| formula | system | theory | remark | result |
|---|---|---|---|---|
| amorphous B₀.₃₃₃C₀.₆₆₇:H (10 at.% H, 1.807 g/cm3) | - | r2SCAN+rVV10 | a learned potential made the glass; this method failed its lab check; its conductivities tend to be low | Allen-Feldman thermal conductivity (600 K) 1.94 W/(m K) |
| amorphous HfO2 | C on O's site | HSE06 hybrid DFT | this method missed its lab check; a learned potential made the glass; only 3 of 6 sites gave a value | standard deviation over sites of the vertical level above valence band (charge +2 to +1) 1.07 eV |
| amorphous La/Hf-doped Ta₂O₅ (7 cation % La and 6 cation % Hf) | - | r2SCAN+rVV10 | a learned potential made the glass; this method failed its lab check; its conductivities tend to be low | Allen-Feldman thermal conductivity at 300 K 0.675 W/(m K); thermal diffusivity at 300 K 0.302 mm²/s |
| amorphous germanium-tellurium (41 at.% Ge and 59 at.% Te) | - | r2SCAN+rVV10 | a learned potential made the glass; this method failed its lab check; its conductivities tend to be low | Allen-Feldman thermal conductivity at 300 K 0.160 W/(m K); thermal diffusivity at 300 K 0.126 mm²/s |
| amorphous La-Y-Ba-O (cation ratio La:Y:Ba = 73:18:9) | - | r2SCAN+rVV10 | a learned potential made the glass | harmonic heat capacity (100 K) 0.181 J/(g K); harmonic heat capacity (150 K) 0.252 J/(g K); harmonic heat capacity (200 K) 0.297 J/(g K); harmonic heat capacity (250 K) 0.326 J/(g K); harmonic heat capacity (300 K) 0.345 J/(g K); harmonic heat capacity (400 K) 0.366 J/(g K) |
| amorphous Hf-Al-Sc-O (cation ratio Hf:Al:Sc = 37:33:30) | - | r2SCAN+rVV10 | a learned potential made the glass | Cahill-Pohl minimum thermal conductivity at 300 K 1.1 W/(m K); Cahill-Pohl minimum thermal conductivity at high temperature 1.2 W/(m K); longitudinal speed of sound 5.56 km/s; transverse speed of sound 2.96 km/s |
| amorphous Zr-W-Ta-O (cation ratio Zr:W:Ta = 69:21:10) | - | r2SCAN+rVV10 | a learned potential made the glass | density 6.050 g/cm³; Young's modulus 102.198 GPa; mean coordination of the cations 6.152; mean bond length 2.069 Å; formation energy -3.223 eV/atom |
| amorphous arsenic-selenium (47 at.% As and 53 at.% Se) | - | r2SCAN+rVV10 | a learned potential made the glass; this method failed its lab check; its conductivities tend to be low | Allen-Feldman thermal conductivity at 300 K 0.150 W/(m K); thermal diffusivity at 300 K 0.110 mm²/s |